DFT results

Compound; Symmetry; Case; Theory; Result
O1-CoO2; P-3m1, trigonal; 2D sheet, 2 layers; r2SCAN+D3(BJ); "mean distance to the nearest neighbour 1.857 Å; height between the outermost atoms 6.210 Å; mean spacing of the layers 4.341 Å"
TaWGeSi3; Amm2; (010) surface, 4.6 Å film; PBEsol; "mean distance to the nearest neighbour 2.558 Å; distance between the film's outermost nuclei 3.185 Å; shortest distance between two atoms 2.536 Å"